orthorhombic InS$_{2}$Sm$_{4}$ (Cmcm) (U: 9, valence: 3) was studied in r²SCAN+U, with Sm³⁺ and U = 9 eV, where its position of the highest filled 4f level by r2SCAN+U equals -8.8 eV and its position of the lowest empty 4f level by r2SCAN+U equals 1.3 eV. Within r²SCAN+U, with Gd³⁺ and U = 5 eV, orthorhombic BiGdO$_{3}$ (Pnma) (U: 5, valence: 3) is found to have a position of the highest filled 4f level by r2SCAN+U of -5.6 eV and a position of the lowest empty 4f level by r2SCAN+U of 6.3 eV. orthorhombic perovskite terbium orthoferrite (U: 5, valence: 3) was studied in r²SCAN+U, with Tb³⁺ and U = 5 eV, where its position of the highest filled 4f level by r2SCAN+U equals -1.5 eV and its position of the lowest empty 4f level by r2SCAN+U equals 4.7 eV.